Computed values

Q: What does r²SCAN give for Zr substituting for Ni at the Σ5 (310)[001] symmetric tilt grain boundary in CsCl-type NiAl (coverage of 1 Zr per 0.52 nm² of grain boundary, strained in tension perpendicular to the boundary at 0 K without Poisson contraction, 112-site bicrystal supercell with a smallest lateral dimension of 5.7 Å and boundaries separated by 13 Å)?
A: The mean in-plane stress at the peak normal stress, tension positive is 13.3 GPa and the boundary-plane shear stress at maximum normal stress is 0.0 GPa.